Computed values

Q: What does PBEsol give for tetragonal NbAg2 in I4/mmm, tetragonal (under 9 GPa pressure)?
A: The D(E) averaged from about 0.2 eV below to about 0.2 eV above E_F is 0.647 states/eV per atom and the average Fermi velocity is 5.773 10⁵ m/s.

Q: What does rev-vdW-DF2 give for rhombohedral NbTaCSi in R3m, rhombohedral?
A: The D(E) averaged from about 0.2 eV below to about 0.2 eV above E_F is 0.675 states/eV per atom and the average Fermi velocity is 4.941 10⁵ m/s.

Task: estimate the PBEsol result for tetragonal RhPtAl2 in P4/mmm, tetragonal.
Answer: D(E) averaged from about 0.2 eV below to about 0.2 eV above E_F 0.392 states/eV per atom, average Fermi velocity 5.893 10⁵ m/s, C11 216.7 GPa, C12 236.6 GPa, C13 159.0 GPa and C33 331.8 GPa

Q: What does r²SCAN give for PtAuSn2 in P-3m1?
A: The D(E) averaged from about 0.2 eV below to about 0.2 eV above E_F is 0.410 states/eV per atom and the average Fermi velocity is 8.158 10⁵ m/s.

Task: estimate the PBEsol result for orthorhombic ordered ScGe0.5Si0.5 in Amm2, orthorhombic ((001) in-plane biaxial strain of -0.5%).
Answer: D(E) averaged from about 0.2 eV below to about 0.2 eV above E_F 0.498 states/eV per atom, average Fermi velocity 4.464 10⁵ m/s, strain energy 0.837 meV atom⁻¹ and average in-plane stress (tensile positive) -1.338 GPa

Task: estimate the r²SCAN result for cubic Laves phase LaPt2.
Answer: D(E) averaged from about 0.2 eV below to about 0.2 eV above E_F 0.362 states/eV per atom

Task: estimate the WC result for trigonal ZrMoN2 in P-3m1, trigonal.
Answer: D(E) averaged from about 0.2 eV below to about 0.2 eV above E_F 0.309 states/eV per atom and average Fermi velocity 3.651 10⁵ m/s

Q: What does PBEsol give for orthorhombic Te in Pmma, orthorhombic?
A: The D(E) averaged from about 0.2 eV below to about 0.2 eV above E_F is 0.538 states/eV per atom, the average Fermi velocity is 11.54 10⁵ m/s and the total energy with respect to the P3221 structure is 22.53 meV atom⁻¹.

Q: What does r²SCAN give for tetragonal ZrAl3 ((001) in-plane biaxial strain of -2%)?
A: The D(E) averaged from about 0.2 eV below to about 0.2 eV above E_F is 0.233 states/eV per atom, the strain energy is 12.29 meV atom⁻¹ and the average in-plane stress (tensile positive) is -6.021 GPa.

Q: What does LDA give for tetragonal HfNbC2 in P4/mmm, tetragonal?
A: The D(E) averaged from about 0.2 eV below to about 0.2 eV above E_F is 0.294 states/eV per atom and the average Fermi velocity is 7.139 10⁵ m/s.

Q: What does LDA give for B2 NiAl in Pm-3m?
A: The D(E) averaged from about 0.2 eV below to about 0.2 eV above E_F is 0.421 states/eV per atom and the average Fermi velocity is 7.349 10⁵ m/s.

Q: What does PBE give for tetragonal Ti2MnCo in P4/mmm, tetragonal (remark: doubtful)?
A: The D(E) averaged from about 0.2 eV below to about 0.2 eV above E_F is 0.469 states/eV per atom and the near-E_F spin polarization is 12.36 %.

Q: What does PBEsol give for tetragonal Ni2Cu in I4/mmm, tetragonal?
A: The D(E) averaged from about 0.2 eV below to about 0.2 eV above E_F is 1.392 states/eV per atom, the average Fermi velocity is 2.276 10⁵ m/s, the near-E_F spin polarization is -70.20 % and the highest spin moment of any atom is 0.467 μB.

Q: What does PBE give for hexagonal NbWS4 in P-6m2, hexagonal (+2.25% shear deformation between [1-100] and [11-20])?
A: The D(E) averaged from about 0.2 eV below to about 0.2 eV above E_F is 0.419 states/eV per atom.

Task: estimate the PBEsol result for orthorhombic Hg2SnSe2Te in Imm2, orthorhombic (lattice fixed to that of Pb2SnSe2Te).
Answer: D(E) averaged from about 0.2 eV below to about 0.2 eV above E_F 0.369 states/eV per atom

Q: What does PBE give for monoclinic Ag2Cu3InSn2 in Pm, monoclinic?
A: The D(E) averaged from about 0.2 eV below to about 0.2 eV above E_F is 0.357 states/eV per atom.

Q: What does r²SCAN give for trigonal PtNiAl3 in P3m1, trigonal ((11-20) in-plane biaxial strain of -1.5%)?
A: The D(E) averaged from about 0.2 eV below to about 0.2 eV above E_F is 0.192 states/eV per atom, the strain energy is 6.766 meV atom⁻¹ and the average in-plane stress (tensile positive) is -5.005 GPa.

Q: What does LDA give for trigonal WTiSe3Te in P3m1, trigonal?
A: The D(E) averaged from about 0.2 eV below to about 0.2 eV above E_F is 0.317 states/eV per atom.

Task: estimate the PW91 result for cubic Lu6AuCd in Pm-3, cubic (under 6 GPa pressure).
Answer: D(E) averaged from about 0.2 eV below to about 0.2 eV above E_F 1.150 states/eV per atom

Q: What does LDA give for CoPdGeSi in Pmn21?
A: The D(E) averaged from about 0.2 eV below to about 0.2 eV above E_F is 0.323 states/eV per atom.

Q: What does r²SCAN give for orthorhombic NbRuO4 in Cmmm, orthorhombic ((010) in-plane biaxial strain of +0.5%) (remark: doubtful: the average over energy may be far from the value at the Fermi level itself, and can even change the other way)?
A: The D(E) averaged from about 0.2 eV below to about 0.2 eV above E_F is 0.586 states/eV per atom.

Q: What does LDA give for hexagonal TiNb3C2N2 in P-6m2, hexagonal?
A: The D(E) averaged from about 0.2 eV below to about 0.2 eV above E_F is 0.436 states/eV per atom.

Task: estimate the r²SCAN result for stannite Cu2MnSnSe4 in I-42m (+3.6% shear strain between [001] and [100]).
Answer: D(E) averaged from about 0.2 eV below to about 0.2 eV above E_F 0.101 states/eV per atom, near-E_F spin polarization 9.99 % and highest spin moment of any atom 4.158 μB

Task: estimate the r²SCAN result for orthorhombic ordered Hf0.5Ti0.5GeSi in F222, orthorhombic.
Answer: D(E) averaged from about 0.2 eV below to about 0.2 eV above E_F 0.329 states/eV per atom